First-principles data

crystal; symmetry; system; theory; result; lab value
inverse spinel dizinc stannate; Imma; -; Boltzmann equation in r2SCAN+rVV10; "share of the lattice thermal conductivity that is tunnelling between modes at 300 K by the Boltzmann equation in r2SCAN 3.00 %; ratio of the best direction's lattice thermal conductivity to the worst's at 300 K by the Boltzmann equation in r2SCAN 1.30; lattice thermal conductivity in its worst direction at 300 K by the Boltzmann equation in r2SCAN 12.54 W/(m K); mean width of the phonons, as a share of their frequency, at 300 K by the Boltzmann equation in r2SCAN 2.00 %; mean lattice thermal conductivity at 300 K by the Boltzmann equation in r2SCAN 14.09 W/(m K)"; -
AgZn2AlO4; I-42m; (112) surface; DFT (r2SCAN); surface energy 1.19 J/m²; -
Ag2MgSiS4; I-42m; -; DFT (r2SCAN); lattice thermal conductivity in its best direction at 300 K by the Boltzmann equation in r2SCAN 1.38 W/(m K); -
Tb2MgGe2; P4/mbm; -; DFT (r2SCAN); energy of formation -0.89 eV per atom; -
Mg2GeSiP4; I-4; -; DFT (r2SCAN); computed least direct gap 1.73 eV; -
titanium(III) oxyfluoride (TiOF); P4/mmm; -; r2SCAN+rVV10; "density 4.32 g/cm³; energy above competing phases 3 meV/atom; cohesive energy 6.31 eV/atom; states at Fermi level 0.38 per eV per atom"; TiOF (rutile, P42/mnm): density 4.22 g/cm³ (X-ray density, X-ray cell)
Mg2Cd2Te3Se; C2; -; DD-r2SCANH with spin-orbit coupling; computed band gap 2.63 eV; -
RhTiSbO6; P312; -; Boltzmann equation in r2SCAN; "share of the lattice thermal conductivity that is tunnelling between modes at 300 K by the Boltzmann equation in r2SCAN 0.73 %; ratio of the best direction's lattice thermal conductivity to the worst's at 300 K by the Boltzmann equation in r2SCAN 1.40; lattice thermal conductivity in its worst direction at 300 K by the Boltzmann equation in r2SCAN 25.08 W/(m K); mean width of the phonons, as a share of their frequency, at 300 K by the Boltzmann equation in r2SCAN 0.82 %; mean lattice thermal conductivity in r2SCAN at 300 K 28.42 W/(m K)"; -